An O atom (bonded to 2 In and 2 Zn; 3.48 Å from the defect) at an O vacancy holding one H (charge +1; as H on metal; the missing O was bonded to 1 In, 2 Ga and 1 Zn; nearest metals Ga at 2.0 Å, Ga at 2.0 Å, Zn at 2.1 Å, In at 2.4 Å and Zn at 3.7 Å) in amorphous InGaZnO4 of low density (5.24 g/cm³) was studied in LAK on r2SCAN geometries (remark: such values missed their lab check; a learned potential made the glass; the structure isn't a minimum in HSE06), where its quadrupole coupling C_Q of ¹⁷O equals -3.44 MHz.